| formula | space group | system | theory | remark | result |
|---|---|---|---|---|---|
| Rh$_{4}$Ni | R-3m, #166 | - | MACE-MPA-0 (machine-learned potential) | - | C44 117.0 GPa; VRH Poisson's ratio 0.287; longitudinal wave velocity of the polycrystalline aggregate 6.199 km s⁻¹; polycrystalline shear wave velocity 3.387 km s⁻¹; elastic Debye temperature θ$_{D}$ 470.5 K |
| In$_{5}$S$_{8}$ | I-4m2, #119 | neutral S-site vacancy (3-fold site), supercell of 26 atoms, under sulfur-rich conditions | r2SCAN+D3(BJ)-ATM+SOC | doubtful: it includes the strain energy of another functional's geometry | defect formation energy -0.84 eV |
| Al$_{4}$B$_{2}$N$_{2}$As$_{3}$P | P1, #1 | - | PBEsol | - | highest Γ-point phonon frequency of the simulation cell 888.3 1/cm; alloy formation enthalpy from the Cm parent compounds Al$_{2}$BNP$_{2}$ and Al$_{2}$BNAs$_{2}$ 0.003 meV/atom |
| VMoP$_{2}$ | P-3m1, #164 | - | PBEsol | - | average volume per atom 13.5 Å^3/atom |
| Ba$_{5}$Mg$_{4}$In$_{4}$ | P-1, #2 | neutral H interstitial defect, 26 atoms per supercell | vdW-DF-cx | - | electronic DOS in a window of about ±0.4 eV centered on the Fermi energy 0.763 states/eV per atom |
| Mg$_{2}$Rh | Cmcm, #63 | (001) face, t$_{film}$ = 13.4 Å | WC | - | work function φ 3.03 eV |
| WReS$_{4}$ | P-1, #2 | atomically thin sheet, 2L | r2SCAN+D3(BJ) | - | energy of cleavage 0.44 J m-2 |
| RbKSn$_{2}$Bi$_{2}$ | P3m1, #156 | neutral Sn-site vacancy (site 1 of 2), supercell size: 24 atoms, reference: pure elements | r2SCAN+rVV10 | doubtful | defect formation energy 1.42 eV |